First-principles data

At the HSE06 hybrid DFT level, HgMgTe2 (#122) shows a mean electron effective mass of 0.12 m_e.
According to r2SCAN meta-GGA, a gold-for-platinum substitution (AuPt) in L12 InPt3 (1 in 24) has a lattice constant a of 4.021 Å, a mean distance from the doped site to its 12 nearest neighbours of 2.860 Å and a change in volume per atom of 0.467 %.
At the DFT (PBEsol) level, ZnCdBeTe3 (#156) (remark: doubtful) shows a static dielectric constant of 10.9.
According to PBEsol+D3(BJ), Al6GaP4As3 (#160) has a calculated widest gap near the Fermi level of 1.258 eV and a calculated gap between filled and empty levels of 1.258 eV.
At the r2SCAN meta-GGA level, a neutral palladium vacancy (VPd) (10-fold site) in Al2Pd4YLa (#187) (32-atom cell) shows a density of states within about 0.4 eV of the Fermi level of 0.548 states/eV per atom.
At the r2SCAN meta-GGA level, a neutral lithium vacancy (VLi) (site 1 of 3) in NbLi5O5 (#15) (44-atom cell) shows a net spin moment of the cell of 1 μB and a largest spin moment on one atom of 0.241 μB.
According to r2SCAN meta-GGA, a neutral nickel vacancy (VNi) (site 5 of 5) in Ni8PtFe3 (#10) (24-atom cell) has a density of states within about 0.4 eV of the Fermi level of 0.594 states/eV per atom, a spin polarisation near the Fermi level of -52.90 %, a net spin moment of the cell of 30.84 μB and a largest spin moment on one atom of 3.291 μB.
At the DFT-LDA level, the (10-10) surface of SrPtAl2 (R-3m) (9.9 Å film) shows a density of states within about 0.2 eV of the Fermi level of 0.577 states/eV per atom.
According to HSE12, Ni2RhTa (#38) has a density of states within about 0.4 eV of the Fermi level of 0.242 states/eV per atom.
According to HISS, the GaBiO3 (010) surface (#26) (17.6 Å film) (remark: doubtful: it includes the strain energy of another functional's geometry) has a surface energy of 1.14 J/m2.
At the BEEF-vdW level, neutral selenium on the sulfur site (SeS) (site 3 of 3) in MoTaS3Se (#164) (36-atom cell, from the pure elements) (remark: doubtful: it includes the strain energy of another functional's geometry) shows a formation energy of 0.62 eV.
According to r2SCAN meta-GGA, RhY3O7 (#20) has a calculated band gap of 0.00 eV.
According to r2SCAN+rVV10, the InZnAsTe (11-20) surface (#160) (6.4 Å film) has an electron affinity of 4.27 eV.
At the HISS+SOC level, the Rh2B (010) surface (#62) (3.8 Å film) (remark: doubtful: it includes the strain energy of another functional's geometry) shows a surface energy of 1.82 J/m2.
At the r2SCAN+rVV10 level, Cu5Co2 (#71) (remark: doubtful: it includes the strain energy of another functional's geometry) shows a formation energy of 0.14 eV/atom.
According to HSE06 hybrid DFT, CoBaP2O7 (#2) has a calculated widest gap near the Fermi level of 4.873 eV, a calculated gap between filled and empty levels of 4.873 eV and a largest spin moment on one atom of 2.678 μB.
According to r2SCAN meta-GGA, a beryllium-for-germanium substitution (BeGe) (site 2 of 2) in alpha-germanium nitride (1 in 12) has a lattice constant a of 8.212 Å, a lattice constant c of 5.882 Å, a mean distance from the doped site to its 4 nearest neighbours of 1.747 Å and a change in volume per atom of -1.355 %.
At the DFT (PBEsol) level, a (11-20) film of FePtO2 (about 8 Å thick (on the ordered crystal's own axes), with Cr for the outermost Fe) shows a density of states within about 0.2 eV of the Fermi level of 0.780 states/eV per atom, a spin polarisation near the Fermi level of -37.32 % and a largest spin moment on one atom of 2.229 μB.
According to DFT-LDA, a zinc-for-aluminum substitution (ZnAl) in AlSCl (#11) (1 in 8) has a net spin moment of the cell of 0.999 μB and a largest spin moment on one atom of 0.246 μB.
At the r2SCAN+SOC level, the Mo8TaTi3 (001) surface (#71) (4.8 Å film) shows a work function of 3.81 eV.
According to SevenNet-0 (machine-learned potential), the Sn4Au2Ni (001) surface (#12) (11.5 Å film) has a surface energy of 0.49 J/m2.
At the DFT (PBEsol) level, the (010) surface of Rh6NiAl5 (Cmmm) (6.3 Å film) shows a mean distance to the nearest neighbour of 2.519 Å, a distance between the film's outermost nuclei of 4.349 Å and a shortest distance between two atoms of 2.492 Å.
At the r2SCAN+rVV10 level, the (110) surface of ThNiPb (F-43m) (11.6 Å film) shows a calculated band gap of 0.00 eV.
At the HSE06 hybrid DFT level, a sheet of HfZrS4 shows a calculated widest gap near the Fermi level of 2.103 eV and a calculated gap between filled and empty levels of 2.103 eV.